Computed values

Formula & Symmetry & System & Method & Remark & Result \\
\hline
InGaZnO4 & P2/m & F on O's site next to interstitial F, Ga and Zn ordered in rows, charge +1, spin 1/2, on the O site with 2 Ga and 2 Zn at a mean 1.99 Å, about C1 symmetry, nucleus: O with 1 Ga at 1.90 Å and 2 Zn at 2.00 to 2.02 Å, 2.29 Å from the atom with the most spin & HSE06 & - & isotropic part of the ¹⁷O hyperfine tensor -70.5 MHz; ¹⁷O axial hyperfine parameter b with A∥ = a + 2b -74.3 MHz; e²qQ/h for ¹⁷O -6.34 MHz; quadrupolar asymmetry parameter η$_{Q}$ 0.55; net spin within the atom's Voronoi cell 0.455 electrons; local s-channel spin population (PAW-sphere projection) 0.012 electrons \\
baddeleyite-type hafnium oxide & - & native oxygen interstitial adjacent to a native oxygen interstitial, charge -1, spin 1/2, about C1 symmetry, nucleus: O with 1 O at 2.01 Å and 3 Hf at 2.08 to 2.25 Å, 2.01 Å from the atom with the most spin & r2SCAN on HSE06 geometries & this charge is never the stable one; in a test radical the isotropic part was over 25% off the all-electron value & isotropic part of the ¹⁷O hyperfine tensor -71.5 MHz; ¹⁷O axial hyperfine parameter b with A∥ = a + 2b -67.9 MHz \\
quartz (silica) & P3$_{2}$21, trigonal & osmium dopant on a silicon site, charge +1, spin 1/2, about C2 symmetry, nucleus: O with 2 Si at 1.60 to 1.63 Å, 3.47 Å from the atom with the most spin, mean of 2 alike & r2SCAN on HSE06 geometries & in a test radical the isotropic part was over 25% off the all-electron value & isotropic part of the ¹⁷O hyperfine tensor -0.82 MHz; ¹⁷O axial hyperfine parameter b with A∥ = a + 2b -0.48 MHz \\
alpha-Al2O3 & R-3c & N on O's site next to N on O's site, charge +2, spin 1, about C1 symmetry, nucleus: O with 4 Al at 1.85 to 2.01 Å, 3.24 Å from the atom with the most spin & r2SCAN on HSE06 geometries & in a test radical the isotropic part was over 25% off the all-electron value & isotropic part of the ¹⁷O hyperfine tensor -6.38 MHz; ¹⁷O axial hyperfine parameter b with A∥ = a + 2b -2.89 MHz \\
beta-Ga2O3 & C2/m & Al on Ga's site next to a vacancy of Ga, charge -1, spin 1, on the Ga site with 4 O at a mean 1.84 Å and the Ga site with 4 O at a mean 1.84 Å, about C2h symmetry, nucleus: O with 4 Ga at 1.88 to 2.10 Å, 2.73 Å from the atom with the most spin, mean of 4 alike & HSE06 & - & isotropic part of the ¹⁷O hyperfine tensor -2.30 MHz; ¹⁷O axial hyperfine parameter b with A∥ = a + 2b -2.42 MHz; e²qQ/h for ¹⁷O -2.28 MHz; quadrupolar asymmetry parameter η$_{Q}$ 0.41; net spin within the atom's Voronoi cell 0.025 electrons; local s-channel spin population (PAW-sphere projection) 0.001 electrons \\
monoclinic HfZrO$_{4}$ (HZO) & Pc, monoclinic & copper dopant on a hafnium site, polar orthorhombic phase, Hf and Zr in alternate (001) planes, charge 0, spin 3/2, about C1 symmetry, nucleus: O with 1 Cu at 2.01 Å, 1 Hf at 2.04 Å and 1 Zr at 2.16 Å, 2.01 Å from the atom with the most spin & DD-PBE0 on HSE06 geometries & a lower, rearranged state exists & isotropic part of the ¹⁷O hyperfine tensor -20.9 MHz; ¹⁷O axial hyperfine parameter b with A∥ = a + 2b -9.28 MHz; e²qQ/h for ¹⁷O -4.34 MHz; net spin within the atom's Voronoi cell 0.209 electrons \\
bixbyite yttrium oxide & - & fluorine dopant on an oxygen site, charge 0, spin 1/2, about C1 symmetry, nucleus: O with 4 Y at 2.21 to 2.29 Å, 4.32 Å from the atom with the most spin & HSE06 & this charge is never the stable one & isotropic part of the ¹⁷O hyperfine tensor -14.1 MHz; ¹⁷O axial hyperfine parameter b with A∥ = a + 2b -3.47 MHz; e²qQ/h for ¹⁷O -0.87 MHz; quadrupolar asymmetry parameter η$_{Q}$ 0.89; net spin within the atom's Voronoi cell 0.064 electrons; local s-channel spin population (PAW-sphere projection) 0.002 electrons \\
bixbyite indium oxide & Ia-3, cubic & iron dopant on an indium site, charge 0, spin 5/2, on the In site with 6 O at a mean 2.19 Å, about C2 symmetry, nucleus: O with 3 In at 2.12 to 2.19 Å and 1 Fe at 2.16 Å, 2.16 Å from the atom with the most spin, mean of 2 alike & r2SCAN on HSE06 geometries & in a test radical the isotropic part was over 25% off the all-electron value & isotropic part of the ¹⁷O hyperfine tensor -8.38 MHz; ¹⁷O axial hyperfine parameter b with A∥ = a + 2b -3.22 MHz \\
HfSiO4 & I41/amd & Si on Hf's site, charge -1, spin 1/2, about C1 symmetry, nucleus: O with 2 Si at 1.66 to 1.74 Å and 1 Hf at 2.29 Å, 1.74 Å from the atom with the most spin & DD-PBE0 on HSE06 geometries & - & isotropic part of the ¹⁷O hyperfine tensor -66.6 MHz; ¹⁷O axial hyperfine parameter b with A∥ = a + 2b -7.82 MHz; e²qQ/h for ¹⁷O -5.02 MHz; net spin within the atom's Voronoi cell 0.048 electrons \\
m-zirconia & - & copper dopant on a zirconium site, charge +2, spin 3/2, about C1 symmetry, nucleus: O with 1 Cu at 1.84 Å and 2 Zr at 2.36 to 2.42 Å, with the most spin & PBEsol on HSE06 geometries & a lower, rearranged state exists; the ground state is unsure & isotropic part of the ¹⁷O hyperfine tensor -9.09 MHz; ¹⁷O axial hyperfine parameter b with A∥ = a + 2b -24.5 MHz; e²qQ/h for ¹⁷O -4.58 MHz; net spin within the atom's Voronoi cell 0.595 electrons \\
rutile titanium dioxide & P4$_{2}$/mnm, tetragonal & oxygen–titanium divacancy, charge -1, spin 1/2, about C1 symmetry, nucleus: O with 3 Ti at 1.95 to 1.98 Å, 2.45 Å from the atom with the most spin & PBEsol on HSE06 geometries & this charge is never the stable one & isotropic part of the ¹⁷O hyperfine tensor -16.9 MHz; ¹⁷O axial hyperfine parameter b with A∥ = a + 2b -25.7 MHz; e²qQ/h for ¹⁷O 1.59 MHz; net spin within the atom's Voronoi cell 0.164 electrons \\
sinoite (disilicon dinitride oxide) & - & nitrogen–silicon divacancy, charge 0, spin 1/2, about C1 symmetry, nucleus: O with 2 Si at 1.66 Å, 3.0 Å from the atom with the most spin & HSE06 & - & isotropic part of the ¹⁷O hyperfine tensor -7.36 MHz; ¹⁷O axial hyperfine parameter b with A∥ = a + 2b -1.75 MHz; e²qQ/h for ¹⁷O -5.57 MHz; quadrupolar asymmetry parameter η$_{Q}$ 0.45; net spin within the atom's Voronoi cell 0.011 electrons; local s-channel spin population (PAW-sphere projection) 0.001 electrons \\
hexagonal La2O3 & P-3m1 & vacancy of O next to a vacancy of O, charge +1, spin 1/2, on the O site with 6 La at a mean 2.73 Å and the O site with 4 La at a mean 2.39 Å, about Cs symmetry, nucleus: O with 6 La at 2.55 to 2.80 Å, 6.18 Å from the atom with the most spin, mean of 2 alike & r2SCAN on HSE06 geometries & in a test radical the isotropic part was over 25% off the all-electron value & isotropic part of the ¹⁷O hyperfine tensor -5.29 MHz; ¹⁷O axial hyperfine parameter b with A∥ = a + 2b -0.71 MHz \\
wurtzite ZnO & P63mc & Ru on Zn's site, charge +3, spin 1/2, about Cs symmetry, nucleus: O with 1 Ru at 2.01 Å and 3 Zn at 2.06 to 2.08 Å, 2.01 Å from the atom with the most spin & r2SCAN on HSE06 geometries & in a test radical the isotropic part was over 25% off the all-electron value & isotropic part of the ¹⁷O hyperfine tensor -8.55 MHz; ¹⁷O axial hyperfine parameter b with A∥ = a + 2b -9.84 MHz \\
rutile tin dioxide & P4$_{2}$/mnm, tetragonal & native oxygen interstitial, charge +1, spin 1/2, about C1 symmetry, nucleus: O with 3 Sn at 2.05 to 2.10 Å, 2.67 Å from the atom with the most spin & PBEsol on HSE06 geometries & - & isotropic part of the ¹⁷O hyperfine tensor -3.76 MHz; ¹⁷O axial hyperfine parameter b with A∥ = a + 2b -2.85 MHz; e²qQ/h for ¹⁷O 6.64 MHz; net spin within the atom's Voronoi cell 0.017 electrons \\